According to vdW-DF-cx, barium on the yttrium site (Ba_Y) in YLaP2 [P4/mmm, no. 123] (1 in 8) (remark: doubtful: it includes the strain energy of another functional's geometry) has a substitution energy of 1.78 eV.